Computed values

At the r2SCAN meta-GGA level, LaMnCoGe2 (space group I-4m2) (remark: doubtful) shows a N(E) within ~0.4 eV of EF of 0.454 states/eV per atom, a degree of spin polarisation around EF of -2.49 %, a maximum zone-centre vibrational frequency of the computational cell of 268.9 cm-1, a maximum local spin moment of 3.649 μ_B and a ΔE_mix vs. I4/mmm LaMn2Ge2 and I4/mmm LaCo2Ge2 of -16.05 meV per atom.
According to HSE06 hybrid DFT, Lu3YO8 (space group Cm, No. 8) has a computed energy band gap of 5.9 eV.
At the r2SCAN meta-GGA level, Tl2MoO2S2 (space group C2/c) shows a mean atomic volume of 24 Å³/atom.
At the r2SCAN meta-GGA level, K3TlBr4 (space group Pm-3m) shows a formation energy per atom of -1.8 eV atom⁻¹.
At the N12-SX level, ordered LaIn0.5Ga0.5 (space group Fm-3m, No. 225) shows a N(E) within ~0.2 eV of EF of 0.323 states/eV per atom and an average vF of 5.530 10⁵ m/s.
At the DFT-LDA level, CsCl-type CoTi (+6.75% [001]/[110] shear strain) shows a N(E) within ~0.2 eV of EF of 1.322 states/eV per atom, an average vF of 3.211 10⁵ m/s and a maximum local spin moment of 0.000 μ_B.
According to HSE06 hybrid DFT, PdAg3 (space group Pm-3m, No. 221) (remark: doubtful) has a N(E) within ~0.2 eV of EF of 0.212 states/eV per atom and an average vF of 10.90 10⁵ m/s.
At the r2SCAN meta-GGA level, Ga2CuPSe2 (space group I-4m2, No. 119) shows a density of 5.099 g/cc, a mean distance to the closest neighbouring atom of 2.379 Å, an a-axis length of 3.897 Å, a c-axis lattice parameter of 16.81 Å and a mean distance between the gallium site and the 4 closest atoms of 2.403 Å.
At the TPSS level, CuIr2Hf (space group P4/mmm, No. 123) shows a formation energy per atom of -0.6 eV atom⁻¹.
According to r2SCAN meta-GGA, Al4GeHfO10 (space group Amm2) (at 2.5 GPa) has a computed energy band gap of 4.9 eV.
According to PET-MAD-S 1.6 (machine-learned potential), TaVMoRu (space group P4mm) has a bulk modulus B of 198 GPa.
At the rVV10 level, SnTiZrS6 (space group P3m1, No. 156) (uniaxially strained by -2% along [11-20]) shows a min. optical phonon freq. at Γ (imag. as negative) of -57.59 cm-1.
According to DFT (PBEsol), Zn2KBO3Cl2 (space group R32, No. 155) (remark: without LO-TO splitting) has a highest optical phonon frequency at Γ of 1256 cm-1.
At the HSE06 hybrid DFT level, RuCaSrBaO6 (space group I-4, No. 82) shows a mean atomic volume of 14 Å³/atom.
At the SevenNet-0 (machine-learned potential) level, SnSc2As (space group R-3m, No. 166) shows a mean atomic volume of 23 Å³/atom.
According to DFT (PBEsol), Al3Ir2Sc (space group P6/mmm, No. 191) has a N(E) within ~0.2 eV of EF of 0.618 states/eV per atom, a shear modulus (VRH average) of 82.12 GPa, an E_VRH of 210.3 GPa, a C11 of 234.4 GPa, a C12 of 103.2 GPa and a C13 of 103.0 GPa.
At the r2SCAN meta-GGA level, CSi11 (space group Pmm2, No. 25) shows a mean atomic volume of 18 Å³/atom.
At the MACE-MPA-0 (machine-learned potential) level, Al2MgTe4 (space group P4/nbm, No. 125) shows a min. optical phonon freq. at Γ (imag. as negative) of -115.2 cm-1.
At the PET-OMAD-S (machine-learned potential) level, ordered Si0.5Ge0.25Sn0.25 (space group Cm, No. 8) (uniaxially strained by -0.5% along [010]) shows a mean atomic volume of 25 Å³/atom.
At the r2SCAN meta-GGA level, YTa3Al8 (space group R3m) shows a computed energy band gap of 0.0 eV.
According to PET-OMat-S (machine-learned potential), PtRu2Hf3 (space group P4/mmm, No. 123) (remark: without LO-TO splitting) has a highest optical phonon frequency at Γ of 186 cm-1.
At the rev-vdW-DF2 level, AsSeCl (space group P3m1, No. 156) shows a bulk modulus B of 31 GPa.
According to PET-OMAD-S (machine-learned potential), GeSi4C (space group Cm, No. 8) has a mean atomic volume of 17 Å³/atom.
According to LAK, AuAgCs6O2 (space group P-6m2, No. 187) (remark: doubtful: it includes the strain energy of another functional's geometry) has a formation energy per atom of -0.9 eV atom⁻¹.